crystal & system & functional & Wiberg bond index of the W–N bond to the leaving group & IAO atomic charge at the W centre [e] & IAO-derived partial atomic charge on the N being displaced [e] & Wiberg bond index (WBI) for the new W-Cl bond \\
\hline
the intermediate in the aqueous cleavage of the W-N bond of WO2(OH)-NHWO2OH (a cluster model of the oxidised surface of a nitride of W) by HCl & 3 further explicit waters, etchant at 1 mol/L, its parts already together, a path on which the metal first binds the new group; at this point: with the bond whole and a new group other than water on the metal & ωB97M-V/SMD//B3LYP-D4 & 0.61 & 1.90 & -0.95 & 0.65 \\